DFT-PBE predicts that alpha-quartz SiO2 in P3_221 has a formation energy of -2.80 eV atom⁻¹. Measurements on it find a formation enthalpy of -910.7 kJ/mol (alpha quartz, single crystal, 298.15 K).
DFT-PBEsol predicts that ordered Zr0.5Ti0.5MoSi2 in Pmm2 has a formation energy of -0.39 eV atom⁻¹.
SCAN predicts that Sn2LaNbO6 in C2/m (remark: doubtful: it includes the strain energy of another functional's geometry) has a formation energy of -2.40 eV atom⁻¹.
DFT (LDA) predicts that AlSb in F-43m has a formation energy of -0.20 eV atom⁻¹. In experiments on it, the formation enthalpy is -0.26 eV/atom (zincblende, 300 K).